Calculated properties

r2SCAN+rVV10 predicts that monoclinic Br2 H3 K5 [C2/m] has a calculated band gap E_g of 3.82 eV.
r2SCAN+rVV10 gives monoclinic C8H7Br2NO [P2_1/c] a calculated band gap E_g of 2.21 eV.